Simulation summary

When a wurtzite Al0.67Sc0.33N(0001) thin-film capacitor with its top and bottom Ir(111) electrodes shorted together (8 cation planes thick, ordered alloy with zigzag chains of the rarer cation, fcc Ir strained to fit the film, abrupt single-domain model, polarized from bottom to top, with one N vacancy in the outermost layer at the bottom interface, one per 55 Å², neutral cell, planes counted from the interface that the polarization points away from) is calculated with r2SCAN+rVV10 (remark: not checked against measurements), the LDOS at E_F (cation plane 7) is 0.0083 per eV per cation and the LDOS at E_F (cation plane 8) is 0.029 per eV per cation.
We ran r2SCAN+rVV10 on a shorted capacitor of wurtzite Al0.67Sc0.33N (0001) on Ti-ended TiN(111) and under W(110) (8 cation planes thick, ordered alloy with zigzag chains of the rarer cation, rock-salt TiN and bcc W strained to fit the film, abrupt single-domain model, polarized toward the top interface, planes counted from the interface that the polarization points away from) (remark: not checked against measurements; the bottom electrode is strained by up to 5.6%) and found that its LDOS at E_F (cation plane 7) is 0.010 per eV per cation and its LDOS at E_F (cation plane 8) is 0.047 per eV per cation.
We ran r2SCAN+rVV10 on wurtzite ZnO(0001) sandwiched between short-circuited Re(0001) electrodes (8 cation planes thick, hcp Re strained to fit the film, single domain, planes counted from the interface that the polarization points away from) (remark: not checked against measurements; an interface reacted) and found that its LDOS at E_F (cation plane 7) is 0.0092 per eV per cation and its LDOS at E_F (cation plane 8) is 0.043 per eV per cation.
When (001)-oriented polar orthorhombic Hf0.5Zr0.5O2 (space group Pca2_1) between short-circuited titanium-terminated TiN(111) electrodes (8 cation planes thick, ordered alloy, rock-salt TiN strained to fit the film, abrupt single-domain model, polarization counted from cubic fluorite, with Mo in place of the metal of the electrode's first plane at its top interface, polarized toward the top interface, planes counted from the interface that the polarization points away from) is calculated with r2SCAN+rVV10 (remark: not checked against measurements), the LDOS at E_F (cation plane 7) is 0.0040 per eV per cation and the LDOS at E_F (cation plane 8) is 0.078 per eV per cation.
We ran r2SCAN+rVV10 on a tetragonal KNbO3(001) film (space group P4mm) between two short-circuited LaO-terminated LaNiO3(001) electrodes (17 cation planes thick, ending in NbO2, cubic perovskite LaNiO3 strained to fit the film, started as one domain, polarity named as it started, planes counted from the interface that the polarization points away from) (remark: not checked against measurements; the film split into two opposed domains, so its polarization and field are only means) and found that its LDOS at E_F (cation plane 7) is 0.30 per eV per cation, its LDOS at E_F (cation plane 8) is 0.0055 per eV per cation, its LDOS at E_F (cation plane 9) is 0.57 per eV per cation, its LDOS at E_F (cation plane 10) is 0.0096 per eV per cation, its LDOS at E_F (cation plane 11) is 0.86 per eV per cation and its LDOS at E_F (cation plane 12) is 0.011 per eV per cation.
When a RuAl/Hf0.5Zr0.5O2/RuAl capacitor (polar Pca2_1 (001) film, (110) electrodes, short-circuited) (8 cation planes thick, ordered alloy, CsCl-type RuAl strained to fit the film, abrupt single-domain model, polarization counted from cubic fluorite, with 1/2 N added for each outermost cation at its top interface, polarized toward the top interface, planes counted from the interface that the polarization points away from) is calculated with r2SCAN+rVV10 (remark: not checked against measurements), the LDOS at E_F (cation plane 7) is 0.0039 per eV per cation and the LDOS at E_F (cation plane 8) is 0.067 per eV per cation.
When a shorted capacitor of polar (Pca21) Hf0.5Zr0.5O2 (001) between O-ended RuO2(100) electrodes (8 cation planes thick, ordered alloy, rutile RuO2 strained to fit the film, abrupt single-domain model, polarization counted from cubic fluorite, with 1/2 O removed and 1/2 N added for each outermost cation at its top interface, polarized toward the top interface, planes counted from the interface that the polarization points away from) is calculated with r2SCAN+rVV10 (remark: not checked against measurements; an electrode reconstructed; the film became distorted at an interface), the LDOS at E_F (cation plane 7) is 0.0025 per eV per cation and the LDOS at E_F (cation plane 8) is 0.059 per eV per cation.